Calculated properties

GeVZr [P4/nmm, tetragonal] was studied in DFT-r2SCAN, where its E$_{f}$ equals -0.8 eV atom⁻¹.

Within DFT-r2SCAN, LuAg4 [I4/m] is found to have a theoretical density of 10.82 g/cc, an energy above the lowest-energy combination of other phases of -15 meV atom⁻¹, an atomisation energy per atom of 3.36 eV atom⁻¹ and a DOS(E$_{F}$) of 0.32 per eV per atom.

Within DFT-r2SCAN, cubic nickel diphosphide [Pa-3, cubic] is found to have a dissimilarity of the filled nickel d states to those of copper of 0.31 eV.

Ca$_{4}$F$_{30}$Ta$_{2}$Zr$_{3}$ [C2/m, monoclinic] was studied in PBE0, where its net magnetization equals 0.0 μ_B/atom.

RbI2Cl [P4/mmm] was studied in rev-vdW-DF2, where its E$_{f}$ equals -1.0 eV atom⁻¹.

Within DFT-r2SCAN, Li$_{2}$O$_{4}$SrTi [Ama2, orthorhombic] is found to have a computed energy band gap of 5.1 eV.

Within DFT-PBE, Nb$_{2}$Si$_{3}$W$_{3}$ [I4/m, tetragonal] is found to have a theoretical density of 11.27 g/cc, an energy above the lowest-energy combination of other phases of -8 meV atom⁻¹, an atomisation energy per atom of 7.00 eV atom⁻¹ and a DOS(E$_{F}$) of 0.55 per eV per atom.

Dy3MgC [Pm-3m] was studied in r2SCAN+rVV10 (remark: 4f levels left out), where its computed energy band gap equals 0.0 eV.

CPU$_{2}$ [R-3m, rhombohedral] was studied in DFT-r2SCAN, where its largest atomic magnetic moment equals 1.80 μB, its saturation magnetic polarisation J$_{s}$ equals 0.00 T, its magnitude of the spin polarization at the Fermi level equals 0.0 % and its min(E$_{non}$-FM) − E$_{FM}$ equals -43 meV per magnetic atom.

Ca$_{2}$FeMn$_{3}$ [C2, monoclinic] was studied in DFT-r2SCAN, where its theoretical density equals 3.99 g/cc, its energy above the lowest-energy combination of other phases equals 190 meV atom⁻¹, its atomisation energy per atom equals 2.90 eV atom⁻¹ and its DOS(E$_{F}$) equals 0.71 per eV per atom.

Within DFT-r2SCAN, KLi$_{2}$P [R-3m, rhombohedral] is found to have a mean atomic volume of 22 Å^3/atom.

YWO3N [Pc] was studied in r2SCAN+rVV10, where its theoretical density equals 7.56 g/cc and its atomisation energy per atom equals 6.94 eV atom⁻¹.

Within DFT-r2SCAN, Ca$_{8}$Se$_{7}$ [Fm-3m, cubic] is found to have a net magnetization of 0.0 μ_B/atom.

Within r2SCAN+U, Cl$_{4}$CrTl$_{2}$ [Cmce, orthorhombic] (remark: the magnetic order is undecided) is found to have a net magnetization of 0.6 μ_B/atom.

B$_{2}$FeMg$_{2}$Ni$_{5}$ [P4/mbm, tetragonal] was studied in DFT-r2SCAN, where its E$_{f}$ equals -0.3 eV atom⁻¹.

AgF$_{6}$Ti [P-1, triclinic] was studied in DFT-PBE, where its E$_{f}$ equals -2.5 eV atom⁻¹.

KBaPdAs [Pnma] was studied in DFT-HSE06, where its computed min. direct gap equals 0.75 eV.

Within r2SCAN+U, F$_{3}$FeNa$_{4}$O$_{2}$ [R-3m, rhombohedral] is found to have a theoretical density of 3.47 g/cc and an energy above the lowest-energy combination of other phases of 32 meV atom⁻¹.

Within DFT-r2SCAN, AlLa$_{2}$Si$_{2}$ [Immm, orthorhombic] is found to have a theoretical density of 5.08 g/cc, an energy above the lowest-energy combination of other phases of 88 meV atom⁻¹, an atomisation energy per atom of 4.84 eV atom⁻¹ and a DOS(E$_{F}$) of 0.73 per eV per atom.

Cl$_{4}$Li$_{2}$V [Imma, orthorhombic] was studied in r2SCAN+U, where its largest atomic magnetic moment equals 2.50 μB, its saturation magnetic polarisation J$_{s}$ equals 0.00 T and its min(E$_{non}$-FM) − E$_{FM}$ equals -10 meV per magnetic atom.

manganese monoxide [P-6m2, hexagonal] (start: HSE06) was studied in G0W0@HSE06, where its G0W0 quasiparticle band gap with an HSE06 starting point equals 3.64 eV, its spin-conserving E$_{g}$^dir (G0W0/HSE06) equals 3.73 eV, its energy separation between spin-up and spin-down conduction band minima from one-shot GW on HSE06 equals 0.00 eV and its valence band edge spin splitting (HSE06+G0W0) equals 0.00 eV. Measurements on MnO (Fm-3m) find a band gap of 3.7 eV.

Within HSE06+D3, Br$_{2}$N$_{2}$V [Immm, orthorhombic] is found to have a computed energy band gap of 2.5 eV.

Hf$_{2}$N$_{2}$Te [C2/c, monoclinic] was studied in DFT-r2SCAN, where its net magnetization equals 0.0 μ_B/atom.

Within r2SCANh, ordered Mg$_{0.5}$Cd$_{0.5}$Se [Pmc2$_{1}$, orthorhombic] is found to have a net magnetization of 0.0 μ_B/atom.

Within DFT-r2SCAN, F$_{6}$PtZn [R-3, rhombohedral] is found to have a theoretical density of 6.32 g/cc, an energy above the lowest-energy combination of other phases of -85 meV atom⁻¹ and an atomisation energy per atom of 3.51 eV atom⁻¹. Experimentally, it has a density of 6.31 g/cm³ (LiSbF6 type, powder).

YPdC2 [Amm2] (no spin) was studied in DFT-r2SCAN, where its G-modulus equals 68 GPa and its modulus of elasticity equals 176 GPa.

CdKNaTe$_{2}$ [C2/m, monoclinic] was studied in DFT-PBE, where its theoretical density equals 3.93 g/cc, its energy above the lowest-energy combination of other phases equals 17 meV atom⁻¹ and its atomisation energy per atom equals 2.30 eV atom⁻¹.

Rb2LiCoF6 [P63mc] was studied in r2SCAN+U, where its E$_{f}$ equals -2.8 eV atom⁻¹.

Within r2SCAN+U+rVV10, K2NiCoCl6 [P21/c] is found to have a net magnetization of 0.0 μ_B/atom.

La2Co3 [Cmce] was studied in DFT-r2SCAN, where its E$_{f}$ equals 0.0 eV atom⁻¹.

Within r2SCANh, cuprous sulfide [P4$_{3}$2$_{1}$2, tetragonal] is found to have an E$_{f}$ of -0.3 eV atom⁻¹. When Cu2S (chalcocite, P21/c) is measured, the formation enthalpy is -79.5 kJ/mol, or -0.27464 eV/atom (298 K).

CrLaSe$_{3}$ [Cmcm, orthorhombic] was studied in DFT-r2SCAN, where its mean atomic volume equals 23 Å^3/atom.